Relaxed structures from a DFT study of Si on C's site near the interface of nitrided SiO2 on the polar faces of 4H-SiC

They can include metastable forms and reference structures, such as a clean host or a free molecule. Learned potentials proposed many of the starting structures, and made any amorphous part.

A periodic cell (C82H3N13O62Si123), relaxed in HSE06:
283
Lattice="11.0972 0 0 -0.4268 11.089 0 -0.4669 -0.38 26.8402" pbc="T T T"
C 7.988 0.7 0.55
C 2.03 2.061 0.721
C 3.289 7.29 0.697
C 0.205 7.944 0.685
C 10.13 2.939 0.809
C 6.338 6.516 0.759
N 5.008 1.376 0.934
C 1.215 5.06 0.871
N 8.375 8.783 0.898
N 5.408 9.563 0.879
N 10.544 10.968 0.907
N 7.096 3.609 0.982
N 4.197 4.283 0.984
N 9.247 5.823 1.019
N 2.451 10.248 0.951
Si 9.729 1.132 1.314
Si 5.028 7.852 1.294
Si 1.992 8.548 1.337
Si 10.046 9.286 1.303
Si 7.106 10.004 1.263
Si 1.577 0.322 1.364
Si 6.682 1.903 1.357
Si 3.762 2.588 1.371
Si 0.766 3.334 1.43
Si 8.775 4.136 1.442
Si 5.843 4.777 1.447
Si 2.948 5.514 1.432
Si 8.047 7.075 1.414
Si 4.141 10.756 1.37
Si -0.162 6.248 1.473
C 1.577 0.378 3.249
C 9.68 1.132 3.212
C 6.712 1.858 3.243
C 4.996 7.77 3.204
C 1.992 8.492 3.229
C 10.125 9.236 3.211
C 7.133 10.026 3.187
C 3.715 2.591 3.262
C 0.747 3.336 3.292
C 8.831 4.087 3.306
C 5.857 4.827 3.311
C 2.886 5.559 3.296
C -0.123 6.286 3.32
C 7.979 7.056 3.287
C 4.146 10.731 3.252
Si 8.841 10.485 3.847
Si 6.286 0.14 3.869
Si 3.289 0.869 3.885
Si 0.294 1.609 3.873
Si 8.407 2.352 3.89
Si 5.427 3.087 3.902
Si 2.455 3.825 3.914
Si 10.547 4.56 3.923
Si 7.557 5.328 3.928
Si 4.584 6.061 3.911
Si 1.59 6.776 3.898
Si 9.69 7.538 3.91
Si 6.7 8.297 3.865
Si 3.712 9.001 3.858
Si 0.721 9.735 3.866
C 6.295 0.14 5.759
C 3.293 0.871 5.773
C 0.287 1.617 5.752
C 8.411 2.352 5.781
C 5.431 3.091 5.791
C 2.448 3.826 5.797
C 10.546 4.568 5.8
C 7.556 5.324 5.807
C 4.58 6.061 5.798
C 1.584 6.769 5.776
C 9.689 7.537 5.796
C 6.696 8.282 5.774
C 3.715 8.998 5.759
C 0.728 9.732 5.758
C 8.842 10.478 5.753
Si 1.565 0.385 6.349
Si 9.688 1.111 6.387
Si 6.71 1.859 6.41
Si 3.727 2.592 6.41
Si 0.732 3.334 6.402
Si 8.832 4.083 6.403
Si 5.851 4.821 6.423
Si 2.875 5.554 6.412
Si -0.129 6.299 6.405
Si 7.979 7.05 6.42
Si 4.994 7.783 6.418
Si 2.005 8.486 6.377
Si 10.124 9.258 6.41
Si 7.136 9.998 6.402
Si 4.167 10.731 6.367
C 1.556 0.392 8.207
C 4.181 10.733 8.242
C 9.688 1.107 8.268
C 6.709 1.863 8.3
C 3.731 2.592 8.294
C 0.731 3.337 8.284
C 8.825 4.089 8.275
C 5.846 4.819 8.313
C 2.877 5.551 8.292
C -0.134 6.304 8.283
C 7.983 7.047 8.314
C 4.992 7.777 8.316
C 2 8.469 8.252
C 10.13 9.263 8.311
C 7.137 9.995 8.298
Si 2.431 10.235 8.703
Si -0.115 -0.095 8.932
Si 7.987 0.632 8.931
Si 5.005 1.359 8.933
Si 2.024 2.077 8.883
Si 10.09 2.84 8.863
Si 7.133 3.592 8.934
Si 4.143 4.315 8.95
Si 1.16 5.093 8.888
Si 9.266 5.802 8.93
Si 6.273 6.545 8.946
Si 0.298 8.013 8.947
Si 8.423 8.774 8.942
Si 5.431 9.497 8.942
Si 3.285 7.267 8.951
C 10.076 2.844 10.714
C -0.171 -0.07 10.849
C 7.971 0.642 10.832
C 5.041 1.403 10.837
C 2.018 2.125 10.751
C 7.148 3.61 10.829
C 1.156 5.12 10.755
C 9.257 5.789 10.831
C 6.279 6.542 10.841
C 8.446 8.775 10.837
C 4.155 4.297 10.859
C 3.301 7.191 10.866
C 0.242 7.966 10.864
C 5.493 9.464 10.851
Si 2.409 10.231 10.891
Si 0.713 3.367 11.155
Si 9.669 1.162 11.439
Si 6.719 1.903 11.448
Si 8.859 4.069 11.438
Si 7.994 7.048 11.435
Si 3.705 2.582 11.467
Si 5.867 4.819 11.478
Si 2.855 5.49 11.495
Si -0.153 6.254 11.493
Si 4.992 7.745 11.496
Si 10.137 9.282 11.485
Si 7.169 9.992 11.461
Si 1.411 0.578 11.649
Si 1.935 8.248 11.597
Si 4.376 10.783 11.566
C 0.721 3.324 12.885
C 9.719 1.183 13.343
C 6.688 1.889 13.325
C 8.003 7.061 13.301
C 3.684 2.603 13.381
C 8.899 4.056 13.357
C 5.905 4.83 13.392
C 2.823 5.486 13.438
C 4.973 7.717 13.417
C 10.122 9.314 13.398
C 7.128 10.013 13.355
C 4.183 10.714 13.442
C -0.135 6.247 13.452
C 1.961 8.426 13.459
C 1.554 0.451 13.61
Si 8.406 2.37 13.937
Si 2.203 3.73 13.894
Si -0.384 4.392 13.905
Si 7.662 5.336 13.923
Si 6.29 0.168 14.002
Si 3.343 0.892 14.044
Si 0.329 1.868 13.962
Si 5.421 3.129 13.997
Si 9.679 7.583 13.965
Si 6.706 8.265 13.97
Si 3.692 8.966 13.957
Si 8.816 10.563 13.958
Si 4.553 5.956 14.056
Si 1.558 6.693 14.137
Si 0.716 9.732 14.107
C 0.714 3.341 15.205
O 7.952 5.46 15.536
H 6.715 8.258 15.451
O 8.416 2.216 15.578
O 3.493 8.907 15.581
O 8.58 10.762 15.592
N 6.344 0.438 15.733
O 3.667 0.981 15.664
O 4.554 5.681 15.697
N 9.51 7.774 15.679
N 5.383 3.117 15.758
N 0.744 9.401 15.846
N 1.623 6.75 15.906
Si 7.964 0.783 16.217
Si 5.085 1.484 16.315
H 0.7 3.33 16.292
Si 2.133 8.399 16.308
Si 8.979 6.322 16.439
Si 5.011 4.504 16.739
O 10.337 5.437 16.73
Si -0.615 8.761 16.72
Si 0.592 6.236 17.213
O 6.117 5.181 17.721
O 8.208 6.784 17.75
O 0.017 7.667 17.749
O 7.97 0.894 17.795
O 3.918 3.936 17.838
O 2.585 8.395 17.836
O 9.782 9.69 17.842
O 4.935 1.542 17.929
Si 6.87 6.355 18.531
O 1.142 5.638 18.637
O 5.952 7.677 18.703
O 0.277 0.66 18.839
Si 4.001 2.597 18.761
O 2.526 1.976 18.954
Si 10.018 10.473 19.23
Si 7.636 0.382 19.28
O 6.038 10.344 19.301
Si 2.465 8.847 19.364
O 2.06 10.411 19.364
Si 1.726 0.736 19.565
Si 5.535 8.851 19.738
O 9.004 -0.265 19.798
O 7.441 5.814 19.934
Si 0.677 6.374 20.045
O 3.947 8.794 19.991
O 10.138 6.216 20.139
O 1.434 7.829 20.105
O 7.415 1.719 20.153
O 4.609 2.812 20.232
O -0.368 9.823 20.571
Si 8.801 5.513 20.757
O 8.919 3.886 20.859
O 6.224 8.476 21.141
O 1.433 0.87 21.166
Si 7.915 2.705 21.345
O 1.185 5.656 21.408
Si 5.122 2.619 21.748
Si 0.217 10.692 21.832
O 6.544 3.382 21.899
O 5.429 1.08 22.168
O 8.563 6.114 22.227
O 7.615 10.423 22.173
O 8.645 1.841 22.507
Si 6.615 9.212 22.505
O 10.534 0.073 22.771
O 3.988 3.127 22.761
O 1.264 9.928 22.804
Si 8.978 0.337 23.009
Si 1.289 5.779 23.009
O 5.328 9.819 23.258
O 7.339 8.153 23.438
Si 5.288 0.241 23.544
O 1.835 4.372 23.549
Si 7.728 6.603 23.495
O 2.334 6.921 23.458
O 6.396 5.704 23.683
O -0.099 6.116 23.751
O 3.731 0.218 23.889
Si 3.186 3.666 24.043
Si 2.037 10.365 24.164
O 8.632 0.019 24.575
O 4.582 7.319 24.682
O 6.15 0.868 24.782
O 4.196 4.686 24.785
Si 5.29 5.868 24.835
O 8.636 6.538 24.809
Si 2.988 7.527 24.794
O 2.558 9.058 24.931
O 1.511 0.143 25.13
O 2.649 2.541 25.072
Si 10.12 6.05 25.106
O -0.048 2.172 25.222
O 8.277 2.366 25.36
Si 7.609 0.866 25.518
O 9.974 4.472 25.48
Si 1.428 1.661 25.687
Si 9.736 2.913 25.834
O 2.543 6.716 26.134
O -0.298 7.14 26.134
O 6.107 5.879 26.22
H 0.789 4.688 26.622

A periodic cell (C82H3N13O62Si123, charge +2), relaxed in HSE06:
283
Lattice="11.0972 0 0 -0.4268 11.089 0 -0.4669 -0.38 26.8402" pbc="T T T"
C 7.989 0.699 0.547
C 2.03 2.059 0.719
C 3.289 7.288 0.689
C 0.206 7.943 0.679
C 10.131 2.937 0.805
C 6.341 6.514 0.752
N 5.009 1.375 0.933
C 1.217 5.058 0.869
N 8.375 8.782 0.895
N 5.409 9.563 0.876
N 10.544 10.967 0.906
N 7.098 3.607 0.983
N 4.199 4.281 0.983
N 9.248 5.821 1.021
N 2.452 10.247 0.951
Si 7.107 10.004 1.247
Si 1.578 0.322 1.35
Si 9.729 1.131 1.301
Si 6.685 1.901 1.345
Si 5.03 7.85 1.276
Si 1.993 8.546 1.323
Si 10.046 9.284 1.288
Si 3.762 2.587 1.357
Si 0.767 3.331 1.419
Si 8.777 4.133 1.431
Si 5.845 4.776 1.436
Si 2.95 5.513 1.419
Si 8.048 7.074 1.403
Si 4.142 10.756 1.355
Si -0.161 6.246 1.462
C 1.578 0.377 3.246
C 9.682 1.13 3.21
C 6.713 1.857 3.241
C 4.997 7.768 3.197
C 1.993 8.49 3.224
C 10.125 9.234 3.207
C 7.134 10.023 3.182
C 4.147 10.73 3.247
C 3.717 2.59 3.258
C 0.749 3.335 3.29
C 8.832 4.085 3.305
C 5.858 4.825 3.309
C 2.887 5.557 3.292
C -0.123 6.283 3.317
C 7.98 7.054 3.285
Si 6.7 8.296 3.849
Si 3.713 8.999 3.839
Si 0.72 9.733 3.847
Si 8.841 10.482 3.831
Si 6.288 0.14 3.852
Si 3.291 0.869 3.866
Si 0.295 1.607 3.857
Si 8.409 2.35 3.878
Si 5.429 3.086 3.889
Si 2.457 3.824 3.9
Si 10.548 4.557 3.911
Si 7.559 5.326 3.916
Si 4.585 6.06 3.896
Si 1.59 6.773 3.881
Si 9.69 7.535 3.895
C 6.299 0.141 5.752
C 3.295 0.872 5.766
C 0.288 1.616 5.75
C 8.415 2.349 5.781
C 5.434 3.09 5.791
C 2.45 3.826 5.796
C 10.549 4.563 5.801
C 7.558 5.322 5.806
C 4.581 6.06 5.794
C 1.584 6.765 5.77
C 9.689 7.534 5.794
C 6.696 8.281 5.77
C 3.714 8.999 5.753
C 0.726 9.73 5.751
C 8.842 10.475 5.751
Si 1.567 0.383 6.316
Si 2.002 8.482 6.345
Si 4.172 10.734 6.335
Si 9.69 1.107 6.371
Si 6.714 1.858 6.394
Si 3.73 2.594 6.393
Si 0.737 3.331 6.387
Si 8.834 4.08 6.389
Si 5.853 4.822 6.409
Si 2.877 5.555 6.394
Si -0.129 6.295 6.388
Si 7.979 7.048 6.405
Si 4.995 7.783 6.399
Si 10.121 9.255 6.391
Si 7.135 9.996 6.384
C 1.558 0.39 8.196
C 1.992 8.466 8.236
C 4.186 10.742 8.227
C 9.696 1.099 8.271
C 6.717 1.863 8.299
C 3.735 2.596 8.298
C 0.738 3.329 8.294
C 8.83 4.084 8.274
C 5.848 4.821 8.312
C 2.876 5.555 8.291
C -0.135 6.298 8.279
C 7.98 7.045 8.313
C 4.988 7.781 8.311
C 10.126 9.258 8.312
C 7.133 9.995 8.297
Si 2.444 10.226 8.63
Si 10.091 2.834 8.849
Si -0.104 -0.106 8.905
Si 7.992 0.627 8.916
Si 5.016 1.368 8.915
Si 2.037 2.067 8.861
Si 7.135 3.596 8.923
Si 4.146 4.326 8.937
Si 1.163 5.09 8.873
Si 9.263 5.799 8.918
Si 6.269 6.549 8.936
Si 3.281 7.277 8.925
Si 0.289 8.005 8.925
Si 8.413 8.77 8.929
Si 5.424 9.501 8.918
C 10.082 2.83 10.711
C 1.159 5.101 10.749
C 7.993 0.635 10.831
C 5.061 1.433 10.833
C 2.072 2.034 10.762
C 7.149 3.621 10.827
C 9.245 5.786 10.829
C 6.258 6.559 10.84
C 8.412 8.781 10.835
C 5.422 9.493 10.845
Si 2.409 10.236 10.818
C -0.085 -0.109 10.852
C 4.146 4.332 10.858
C 3.266 7.264 10.857
C 0.209 7.948 10.857
Si 0.702 3.357 11.15
Si 8.854 4.071 11.443
Si 7.976 7.047 11.44
Si 9.676 1.17 11.459
Si 6.743 1.925 11.459
Si 3.732 2.615 11.49
Si 5.865 4.836 11.485
Si 2.834 5.517 11.505
Si -0.174 6.231 11.501
Si 4.971 7.762 11.507
Si 10.101 9.258 11.504
Si 7.14 10.006 11.472
Si 1.848 8.256 11.624
Si 4.368 10.865 11.598
Si 1.341 0.658 11.763
C 0.734 3.295 12.88
C 6.693 1.89 13.33
C 7.994 7.059 13.302
C 9.726 1.17 13.351
C 3.692 2.61 13.391
C 8.903 4.048 13.358
C 5.904 4.835 13.395
C 2.815 5.494 13.437
C 4.959 7.722 13.421
C 10.11 9.307 13.404
C 7.111 10.012 13.358
C 4.172 10.725 13.445
C -0.136 6.239 13.452
C 1.945 8.435 13.455
C 1.571 0.428 13.622
Si 2.211 3.733 13.899
Si -0.385 4.388 13.907
Si 7.661 5.335 13.934
Si 6.291 0.175 14.022
Si 0.318 1.87 13.993
Si 8.405 2.368 13.955
Si 5.433 3.139 14.022
Si 9.665 7.572 13.983
Si 6.696 8.26 13.982
Si 3.682 8.967 13.966
Si 8.801 10.549 13.974
Si 3.359 0.906 14.076
Si 4.55 5.956 14.07
Si 0.698 9.708 14.138
Si 1.551 6.69 14.158
C 0.725 3.345 15.206
O 7.961 5.45 15.537
H 6.703 8.259 15.46
O 8.428 2.203 15.584
O 3.466 8.928 15.577
O 8.568 10.754 15.597
N 6.339 0.444 15.74
O 3.667 0.996 15.681
O 4.54 5.673 15.697
N 9.499 7.769 15.684
N 5.392 3.124 15.768
N 1.623 6.758 15.908
N 0.728 9.399 15.856
Si 7.961 0.777 16.244
Si 5.09 1.496 16.345
H 0.706 3.327 16.292
Si 2.124 8.405 16.337
Si 8.983 6.311 16.454
O 10.352 5.431 16.705
Si -0.635 8.759 16.742
Si 5.011 4.512 16.763
Si 0.595 6.231 17.23
O 6.122 5.198 17.717
O 0.015 7.663 17.747
O 7.958 0.893 17.811
O 3.915 3.934 17.84
O 8.217 6.774 17.758
O 2.588 8.395 17.85
O 9.762 9.689 17.849
O 4.942 1.553 17.947
O 1.147 5.633 18.639
Si 6.876 6.361 18.553
O 5.966 7.687 18.703
O 0.293 0.644 18.823
Si 3.999 2.604 18.788
O 2.53 1.971 18.958
Si 10.022 10.475 19.242
Si 7.635 0.388 19.312
O 6.042 10.346 19.317
Si 2.473 8.845 19.389
O 2.075 10.408 19.371
Si 1.731 0.73 19.575
O 9.014 -0.247 19.808
Si 5.546 8.85 19.756
O 7.447 5.808 19.942
O 3.957 8.781 20
O 10.146 6.209 20.137
Si 0.683 6.363 20.064
O 1.437 7.82 20.105
O 7.416 1.733 20.163
O 4.616 2.832 20.245
O -0.36 9.815 20.57
Si 8.809 5.514 20.773
O 8.926 3.89 20.876
O 6.239 8.466 21.15
O 1.427 0.866 21.169
Si 7.921 2.711 21.365
O 1.197 5.641 21.415
Si 5.128 2.627 21.765
Si 0.219 10.683 21.84
O 6.55 3.387 21.917
O 5.429 1.083 22.168
O 8.571 6.135 22.231
O 7.608 10.43 22.171
O 8.654 1.84 22.516
Si 6.617 9.213 22.515
O 10.533 0.058 22.774
O 3.987 3.132 22.769
O 1.27 9.92 22.804
Si 8.98 0.332 23.011
Si 1.297 5.774 23.017
O 5.321 9.817 23.253
Si 5.284 0.24 23.541
Si 7.73 6.613 23.501
O 2.347 6.916 23.456
O 7.344 8.165 23.456
O 1.834 4.369 23.569
O 6.398 5.712 23.679
O -0.094 6.12 23.748
O 3.728 0.219 23.89
Si 3.19 3.667 24.053
Si 2.04 10.36 24.166
O 8.634 0.015 24.577
O 4.587 7.32 24.707
O 6.147 0.865 24.783
O 4.201 4.686 24.796
Si 5.295 5.867 24.835
O 8.637 6.536 24.816
Si 2.992 7.526 24.793
O 2.561 9.055 24.938
O 1.511 0.136 25.134
O 2.657 2.538 25.084
Si 10.123 6.05 25.099
O -0.047 2.169 25.22
O 8.274 2.367 25.362
Si 7.607 0.866 25.507
O 9.979 4.474 25.484
Si 1.429 1.657 25.677
Si 9.737 2.913 25.823
O 2.534 6.712 26.132
O -0.294 7.137 26.134
O 6.12 5.867 26.22
H 0.789 4.685 26.619
